Calculated properties

Formula, Space group, System, Functional, Remark, Result
amorphous oxide with a metal composition of In:Ga:Zn = 2:1:2, -, "O vacancy (charge +1; the missing O was bonded to 1 In, 1 Ga and 1 Zn; nearest metals Zn at 1.8 Å, In at 1.9 Å, Ga at 2.4 Å, Zn at 3.0 Å and In at 3.3 Å)", LAK on r2SCAN geometries, not checked against measurements; a learned potential made the glass; this form is never the stable one in HSE06, "root-mean-square width of the entire electron spin resonance spectrum arising from indium, gallium and hydrogen hyperfine interactions 89.3 mT; rms EPR linewidth ΔB_rms (whole pattern, In, Ga and H hyperfine structure, top-contributing nucleus left out) 8.9 mT; effective fraction of the ~160-atom cell over which the spin is delocalised (participation ratio) 0.057"
an isolated pair of neutral O and Rb atoms, -, "lowest electronic state found, head-on collision, by centre-of-mass energy", scalar-relativistic r2SCAN, not checked against measurements, classical turning point at 1 eV 1.557 Å; classical turning point at 3 eV 1.460 Å; classical turning point at 10 eV 1.273 Å; classical turning point at 30 eV 1.070 Å; classical turning point at 100 eV 0.846 Å; classical turning point at 300 eV 0.639 Å
H2 adsorbed on Al-terminated RuAl(100) precovered with 1.9 tmm per nm², -, "1.07 nm² cell, tmm: trimethylenemethane", rev-vdW-DF2, -, H-H bond length of the adsorbed species 0.75 Å
clean Si(001)-2×1 with a single Ge atom at the nearest non-bonded equivalent surface site, -, "reaction GeH4(g) → GeH3* + H* (dissociative adsorption) at the two atoms of one dimer (bare Si and bare Si), 2.36 nm² cell", rev-vdW-DF2//r2SCAN+rVV10, r2SCAN+rVV10 missed its lab check on barriers, "ΔE‡ (from the adsorbed state) 0.44 eV; E_TS relative to separated reactants -0.03 eV; reverse barrier 2.12 eV; maximum uphill energy along the reaction pathway, from any state to any later one 0.44 eV"
"SiO2 (amorphous, densified)", -, "one Xe atom, at one cell's lowest site, centred 2.95 Å from the nearest atom of the undisturbed glass, closest contact Xe to O 3.15 Å", r2SCAN+rVV10, not checked against measurements; the glass is a bond-switching model, "E_sol (vs. free gas, < 0 if bound) -0.02 eV; zero-point vibrational energy (ZPVE) correction to the solution energy 0.01 eV"
Ge, P63/mmc, "I1 stacking fault on (0001), repeated every 50 Å", HSE06 on r2SCAN geometries, -, calculated bandgap of the fault-free crystal 0.397 eV
polar orthorhombic (Pca21) HfO2 with Ca on 3.12% of the cation sites and compensating vacancies on 1.56% of the O sites, -, "(111) film at +1% biaxial strain, one quasi-random Hf31CaO63 cell", LDA, not checked against measurements, average clamped static dielectric constant 21.9; through-thickness static dielectric constant at fixed strain 21.5; direction-averaged optical permittivity 5.09; clamped static relative permittivity along a (long axis) 19.5; static relative permittivity ε_r along the b axis at constant strain 23.7; static k value along the polar c axis at fixed strain 22.3
peroxide center from intrinsic hole trapping (q = +2) in amorphous indium-gallium-zinc oxide with a metal atom ratio of 1:2:1, -, -, HSE06 (relaxed in HSE06), "a learned potential made the glass; not checked against measurements, and a related check on crystals missed", standard deviation over sites at the top of the valence band of the effective correlation energy U 0.24 eV